Computed values

Q: What does r2SCAN give for Mg segregated at the Σ5 (310)[001] symmetric tilt grain boundary in fcc Rh (substituted for the most compressed Rh atom, one solute atom per 0.91 nm² of grain boundary) (remark: this method missed its lab check)?
A: The segregation energy ΔE<sub>seg</sub> from a bulk Rh substitutional site (negative if bound) is -0.06 eV.